Calculated properties

TM gives ScFe2VN [P4/mmm] a calculated band gap of 0.00 eV.
SG4 predicts that AlB4P3As2 [R3m] has a formation energy of -0.14 eV/atom.